KMgN (P4/nmm), element: K; r²SCAN, harmonic; frequency of the lowest optical phonon at the zone's centre by r2SCAN (negative if imaginary): 105 cm⁻¹; highest phonon at Γ without the LO shift by r2SCAN: 469 cm⁻¹; lowest phonon among the waves that double the cell (negative if imaginary) by r2SCAN: 42 cm⁻¹; most imaginary phonon (negative, or 0 if there is none) by r2SCAN: 0 cm⁻¹; top of the phonon spectrum by r2SCAN: 564 cm⁻¹; mean phonon frequency by r2SCAN: 281 cm⁻¹
orthorhombic GaInSrTe4 (I222), element: Sr; r²SCAN, harmonic; frequency of the lowest optical phonon at the zone's centre by r2SCAN (negative if imaginary): 40 cm⁻¹; highest phonon at Γ without the LO shift by r2SCAN: 214 cm⁻¹; lowest phonon among the waves that double the cell (negative if imaginary) by r2SCAN: 31 cm⁻¹; top of the phonon spectrum by r2SCAN: 218 cm⁻¹; mean phonon frequency by r2SCAN: 104 cm⁻¹; ratio of the lowest phonon gap's upper edge to its lower (1 if there is no gap) by r2SCAN: 1.06